{"compound": "cobalt interstitial in amorphous Si4O5N2", "system": "charge state q = 0, lowest-energy site per supercell, averaged over supercells", "method": "PBEsol on r2SCAN geometries", "remark": "not checked against measurements; a learned potential made the glass; charge or spin leaves the guest in some cells", "E_sol vs. bulk Co [eV]": 2.57, "solution energy (atomic Co reference) [eV]": -3.25}
{"compound": "β-Si3N4(0001) with 6.0 NH2 and 6.0 NH per nm²", "system": "reaction N-SiH2(NEt2)* + NH2 → N-SiH2(NEtCHMe)* + NH3 (hydrogen abstraction by a radical; following N-H* + SiH2(NEt2)2 → N-SiH2(NEt2)* + HNEt2; the grafted Si is bonded to one NH of the surface), 1.50 nm² cell", "method": "HSE06-D3(BJ)//r2SCAN+rVV10 with a CCSD(T) cluster correction", "remark": "not checked against measurements", "E(TS) − E(adsorbed reactants) [eV]": 0.20, "transition state energy E_TS referenced to the non-interacting reactants [eV]": 0.23, "reverse barrier from the adsorbed products [eV]": 1.05, "overall energy barrier including desorption (largest rise from any state to a subsequent one) [eV]": 0.23}